We ran PBE0@PBE on CdZn3SSe3 (R3m) (+2% uniaxial strain along [1-100]) and found that its calculated min. direct gap is 2.734 eV. We ran GW (G₀W₀@PBEsol) on InGaPAs (R3m) (+1.5% biaxial strain in the (0001) plane) (remark: doubtful: the gap is so narrow that the bands may be crossed or inverted) and found that its calculated min. direct gap is 0.083 eV. We ran PBE0@PBE on cubic perovskite yttrium orthoaluminate and found that its calculated min. direct gap is 6.092 eV. We ran GW (G₀W₀@LDA) on BaMg2Bi2 (P-3m1) (-1.2% uniaxial strain along [0001]) and found that its calculated min. direct gap is 1.191 eV.